Computed values

[HSE06 ΔSCF] SiO2/Si(001) interface, O atom (bonded to 2 Si at 1.63 Å with an angle of 163°; 3.3 Å from the defect's centre; 2.2 Å into the amorphous SiO2 from the interface) at a Si dangling bond (backed by three Si) with added F (charge 0; at the interface) in a stack (remark: atoms' shifts narrowly missed their lab check; one small model of the interface): ΔBE (O 1s, same atom, with defect minus without) = -0.11 eV
[RPBE ΔSCF on r2SCAN+rVV10 geometries] 1 ML H(fcc)/Ru(0001), N atom (bonded to 2 H and N, and to Ru of the surface) of intact adsorbed N2H4, adsorbate coverage of 0.99 per nm² (remark: not checked against measurements): ΔBE(N 1s) vs. N bonded to 2 H and N in N2H4(g) after adding Φ of the adsorbate-free surface = -0.73 eV
[rev-vdW-DF2] dissociation of adsorbed CH3CHC into CH2CHC* and H* on Si-terminated t-MoSi2(112) (tetragonal): C-H bond length in the transition state (breaking bond) = 1.51 Å, ν‡ (magnitude of the imaginary frequency, fixed slab) = 954 cm⁻¹, net QTAIM charge on the adsorbate in the transition state = -1.79 e, ZPE difference between transition state and initial state = -0.16 eV
[ωB97X-D3(BJ)] gaseous GaCl3(PH3), name: trichloro(phosphine)gallium: zero-point vibrational energy (ZPVE) = 0.857 eV, lowest harmonic vibrational wavenumber = 59 cm⁻¹, max. harmonic vib. freq. = 2551 cm⁻¹
[RPBE] Zn at the Σ = 9 (114)[1-10] symmetric tilt grain boundary in bcc Mo, solute coverage of 1.19 nm⁻² (remark: the same calculation in r2SCAN missed its lab check): E_seg at the most stable site (reference: most stable site in bulk Mo, negative = bound) = -0.56 eV
[r2SCAN+rVV10] an adatom of Pd on free-standing monolayer 1T-HfS2: stable charge state at midgap Fermi level = 0.00 e
[r2SCAN on HSE06 geometries] monoclinic HfO2 (P21/c), interstitial N, charge +2, spin 1/2, about C1 symmetry: integrated spin density summed over all Hf sites = 0.02 electrons, integrated spin density summed over all N sites = 0.66 electrons, integrated spin density summed over all O sites = 0.32 electrons
[PBEsol (partly with r2SCAN force constants) + T-matrix and Boltzmann transport] beta-Si3N4, niobium substitutional on silicon (Nb_Si), +1 charge state, 1 × 10²⁰ defects per cm³, excluding phonon scattering by free carriers (remark: the same calculation in r2SCAN missed its lab check on dopants that give free carriers; the defect's scattering is probably a little low; this method makes the pure crystal's conductivity far too high): defect contribution to the mean phonon scattering rate at 2 THz = 3.3 ns⁻¹, defect contribution to the mean phonon scattering rate at 3 THz = 50 ns⁻¹, defect contribution to the mean phonon scattering rate at 4 THz = 230 ns⁻¹, defect contribution to the mean phonon scattering rate at 6 THz = 160 ns⁻¹, defect contribution to the mean phonon scattering rate at 8 THz = 120 ns⁻¹, defect contribution to the mean phonon scattering rate at 12 THz = 97 ns⁻¹
[PBEsol on HSE06 geometries] alpha-Al2O3 (No. 167), iron substitutional on aluminum (Fe_Al), charge -1, spin 2, about C1 symmetry, nucleus: Al with 6 O at 1.86 to 1.98 Å, 3.43 Å from the atom with the most spin: ²⁷Al CQ = -4.10 MHz, site spin magnetisation (Voronoi-cell integration) = 0.004 electrons
[ωB97M-V/C-PCM//B3LYP-D4] the aqueous reaction HF + Si(GeH3)4 → SiF(GeH3)3 + GeH4, undissociated molecules at 1 mol/L in pure water, no explicit solvent (remark: checked against only a few measurements): ΔG of reaction (25 °C) = -71.3 kJ/mol
[harmonic transition-state theory on optB88-vdW//rev-vdW-DF2] surface reaction AlCl4* → AlCl3* + Cl* on the Al-terminated γ-TiAl(110) surface (remark: the same calculation in rev-vdW-DF2 missed its lab check on barriers): log10 of the forward rate coefficient in s⁻¹ at 200 °C = 12.2, log10 of the forward rate coefficient in s⁻¹ at 300 °C = 12.2, log10 of the forward rate coefficient in s⁻¹ at 400 °C = 12.3, log10 of the reverse rate coefficient in s⁻¹ per surface site at 300 °C, for unit coverages of the reacting species = 9.3
[DFT-PBEsol] Sn-doped brookite TiO2 (2 Sn on Ti sites per 8 f.u.), 1 SQS cell, stress = 0 (remark: the same calculation in r2SCAN+rVV10 missed its lab check; these methods wrongly put other TiO2 phases below rutile; the brookite cell's phonons weren't tested): relative phase energy E − E(rutile) = -1.4 meV per formula unit
[DFT-r2SCAN] heavily doped β-Ga2O3 (C2/m) in which Hf occupies 1.67% of the Ga positions (N_Hf = 6.3×10²⁰ cm⁻³), neutral dopants periodically arranged on sites with 6-fold oxygen coordination, undoped lattice constants from r2SCAN, SOC omitted (remark: not checked against measurements): rigid-band EF − E_CBM of the pure host at equal electron concentration = 0.838 eV, rigid-band density of states at the Fermi level of the undoped host at the same electron concentration = 1.4e+21 per eV per cm³
[PBE0-D3(BJ)/SMD//B3LYP-D4] aqueous oxidation of the Si-Si bond of SiH2(OH)-SiH2PH2 (a cluster model of phosphorus-doped silicon) by H2O2, microsolvated by 3 additional H2O, etchant at 1 M, multistep oxidative route, not the lowest identified (remark: this method missed its lab check): largest free energy barrier at 25 °C measured from the reactants or any preceding minimum = 88.5 kJ/mol
[scalar-relativistic r2SCAN] Ga + Re system (two neutral atoms in free space), pair potential normalized to the Coulomb repulsion of the bare nuclei, lowest electronic state obtained (remark: not checked against measurements): screening function χ at an internuclear separation of 0.35 Å = 0.0844, screening function χ at an internuclear separation of 0.4 Å = 0.0653, screening function χ at an internuclear separation of 0.45 Å = 0.0516, screening function χ at an internuclear separation of 0.5 Å = 0.0412, screening function χ at an internuclear separation of 0.6 Å = 0.0261, screening function χ at an internuclear separation of 0.7 Å = 0.0166
[PBE0-D3(BJ)//ωB97X-D3(BJ)] gas-phase dissociative ionization e⁻ + IrCp(CO)(N2) → IrCp(N2)⁺ + CO + 2 e⁻ (remark: not checked against measurements): thermodynamic threshold energy at 0 K = 9.64 eV
[DFT-r2SCAN] non-crystalline In–Ga–Zn oxide with [In]:[Ga]:[Zn] = 5:1:6, O atom (bonded to 3 In; 2.72 Å from the defect) at an O vacancy holding one H (charge +1; as H on metal; the missing O was bonded to 2 In and 2 Zn; nearest metals Zn at 2.2 Å, In at 2.2 Å, Zn at 2.6 Å, Zn at 2.6 Å and In at 2.7 Å) (remark: not checked against measurements; a learned potential made the glass; without the cell's charged background, about 0.2 eV higher per unit of positive charge; with the core hole its sign may differ): O 1s BE shift (initial state only) vs. mean O BE of the defect-free film = -0.06 eV, initial-state O 1s core-level shift (CLS) from the same atom's binding energy in the pristine structure = -0.04 eV
[r2SCAN + defect scattering theory] Zr3Al (No. 221), aluminum vacancy defect (Vac_Al) (remark: not checked against measurements): Δρ0/c in the dilute limit = 5.52 μΩ cm per at.%
[DFT-PBEsol] wurtzite-structure GaN with 8.33% of its cation sites occupied by Lu, (0001) film, εxx = εyy = +1%, single SQS cell (Ga44Lu4N48), single ferroelectric domain (remark: the same calculation in r2SCAN+rVV10 missed its lab check): effective piezoelectric coefficient d33,f of a clamped film along the film normal = 3.83 pm/V
[r2SCAN-D4//ωB97X-D3(BJ)] gas-phase reaction HF + Si(OCH3)(OSiH3)3 → CH3OH + SiF(OSiH3)3, second reactant: a molecular model of a methoxy group; surface modeled: silica (remark: not checked against measurements): enthalpy of activation at 298 K (singlet pathway, from separated reactants) = 38.2 kJ/mol
[PBEsol + Boltzmann transport with a constant mean free path] PdAl2 (Fm-3m), r2SCAN structure (remark: the same calculation in r2SCAN missed its lab check): ordinary Hall coefficient R0 in the weak-field limit at 295 K (negative for electron-like carriers) = 0.523 ×10⁻¹⁰ m³/C
[r2SCAN+rVV10] HfI4 on am-SiO2 with a surface Si-CH3 concentration of 4.1×10¹⁴ cm⁻², adsorbed without dissociation, 0.69/nm² (remark: not checked against measurements; one small patch, and a learned potential made the glass; at best metastable, as a reacted form is lower in r2SCAN+rVV10): binding energy to the surface (negative if bound) = -0.82 eV
[DFT-PBEsol] diffusion of the Al vacancy along the coincidence interface of RuAl(110) with Ta-terminated WC-type TaN(0001), domain-matched at 6:10 surface unit cells, 24.7° twist, TaN carrying strains of 1.6% and -0.5% (remark: the same calculation in r2SCAN missed its lab check; an idealized interface): [001] migration barrier = 2.85 eV, [1-10] migration barrier = 2.85 eV
[r2SCAN+rVV10] isolated MgO(110) slab of 10 cation planes built from the B1 (Fm-3m) phase, before adsorption (remark: not checked against measurements): bond length averaged over cation layer 1 as counted from each of the two surfaces = 2.039 Å, bond length averaged over cation layer 2 as counted from each of the two surfaces = 2.077 Å, bond length averaged over cation layer 3 as counted from each of the two surfaces = 2.096 Å, bond length averaged over cation layer 4 as counted from each of the two surfaces = 2.093 Å, bond length averaged over cation layer 5 as counted from each of the two surfaces = 2.094 Å
[HSE06-D3//r2SCAN+rVV10] PH3 adsorbed on hydroxylated hexagonal La2O3(0001), with 10.0 OH per nm², coverage 0.83 per nm², intact (remark: not checked against measurements; one of several forms of this termination; the surface is metastable, as it has a lower form; a bond of the surface opens): binding energy to the surface (negative if bound) = -0.50 eV
[PBE0-D3(BJ) on r2SCAN+rVV10 geometries] amorphous Si4O5N2 network, one Ar atom (remark: not checked against measurements; a learned potential made the glass): activation energy for permeation, from the gas phase to the top of the easiest path through the glass (median of 5 cells) = 2.24 eV, median diffusion barrier over 5 cells (highest point on the lowest-barrier path through the glass, relative to the lowest-energy site) = 2.48 eV
[r2SCAN+rVV10] vacancy-compensated Sc-doped ZrO2 (monoclinic, P21/c) with 6.25% Sc on cation sites and 1.56% vacancies on O sites, epitaxially strained to the (001) plane of the polar phase at -1% biaxial strain, in its own lowest-energy orientation, single Zr30Sc2O63 SQS: β angle = 98.3 deg, volume/cation = 34.38 Å³, mean in-plane stress (tensile positive) = -5.1 GPa
[a collision-limit estimate on PBE0-D3(BJ)] gas-phase reaction GaMe3(OMe2) → GaMe3 + Me2O (remark: not checked against measurements; at the collision or kT/h limit): maximum possible log10 k∞ at 300 °C, k∞ in s⁻¹ = 13.1
[LC-ωPBE-D3(BJ)/SMD//B3LYP-D4] breaking of the Si-O bond in a cluster model of SiO2, Si(OH)3-OSiH3, on reaction with H3PO4 in the aqueous phase, explicit solvation by 3 further H2O, 1 mol dm⁻³ etchant, by an associative mechanism (remark: this method missed its lab check): largest free energy barrier at 25 °C measured from the reactants or any preceding minimum = 70.4 kJ/mol, per-bond log10 TST rate (rate in s⁻¹) for 1 M etchant at T = 25 °C = 0.5
[DFT-r2SCAN] IrAl (No. 221), free-standing 1.82 nm thick (111) film, 21 atomic layers, Al-terminated on both sides, T = 300 K, transport along [1-21] (remark: not checked against measurements): ballistic electrical conductance per unit width with a rigid -0.2 eV shift of the Fermi level = 11.3 G₀/nm, ballistic electrical conductance per unit width with a rigid -0.1 eV shift of the Fermi level = 9.54 G₀/nm, ballistic electrical conductance per unit width with a rigid +0.1 eV shift of the Fermi level = 7.98 G₀/nm, ballistic electrical conductance per unit width with a rigid +0.2 eV shift of the Fermi level = 6.91 G₀/nm
[LAK on r2SCAN geometries] amorphous indium zinc oxide with an atomic In:Zn ratio of 1:3, Zn atom (bonded to 4 O at 1.97 to 2.00 Å) (the lower in coupling of 2 such), quenched structure 1, no defects (remark: such values missed their lab check; a learned potential made the glass; the sign means little, as η is near 1): zinc-67 quadrupolar coupling C_Q = -15.2 MHz
[RPBE//r2SCAN+rVV10] β-ZrF4(100), reaction ZrH2* + F* + SiH4(g) → ZrH3* + SiH3F(g) at a top Zr atom (originally bonded to 6 F), 1.54 nm² cell (remark: not checked against measurements): ΔE_rxn for the ligand-uptake step = 1.21 eV